Simulation summary

hybrid DFT (HSE06) gives Al2Ga3N3As2 (C2) (+1.5% (001) biaxial strain) (remark: doubtful) a hole effective mass mh* harmonically averaged over directions of 1.708 m_0.

WC gives potassium lanthanum niobium oxide (KLa2NbO6) (R3) (remark: doubtful) a hole effective mass mh* harmonically averaged over directions of 2.916 m_0.

DFT (r2SCAN) gives In4B3P7 (Imm2) a hole effective mass mh* harmonically averaged over directions of 0.208 m_0.

r2SCAN+rVV10 predicts that YAgSTe (R-3m) has a hole effective mass mh* harmonically averaged over directions of 0.742 m_0.